Calculated properties

α-cristobalite SiO2(101) slab bearing 4.9 single silanols (≡Si-OH) per square nanometer of surface, band of the symmetric N-C stretch of CH3 bonded to N (2 modes per cell) at the reacting site after the step O-Mo(NMe2)3* → O-MoH(NMe2)2* + MeN=CH2 (earlier: Mo(NMe2)4 binds at O-H and loses NMe2 as HNMe2), computational cell 1.6 nm² in area; r2SCAN+rVV10 (remark: such values missed their lab check in r2SCAN+rVV10; the product may have lower forms); harmonic wavenumber (intensity-weighted mean): 953 cm-1; harmonic wavenumber with D in place of H: 826 cm-1